DFT results

transition-state theory on ωB97M-V//r2SCAN+rVV10 gives the reaction [C6H5N]H* + HfCl4 → [C6H5N]HfCl3* + HCl at a full inhibitor layer of aniline (bound by aniline → C6H6N* + H*; 1.7 per nm²), less one molecule per cell, on bare noncrystalline HfO$_{2}$ (cell footprint 1.19 nm², gas pressure set to 10 Pa) (remark: not checked against measurements; from a constrained structure, not a true saddle; one patch of a glass that a learned potential made; the reference layer relaxed to a lower form; the true top may be higher; with estimated vibrations) a Arrhenius activation energy of the reaction from the adsorbed state (250 °C) of 2.08 eV, a log10 of the rate constant of the reaction from the adsorbed state in s⁻¹ (250 °C) of -6.9 and a log10 of the reaction probability per collision (250 °C) of 0.0.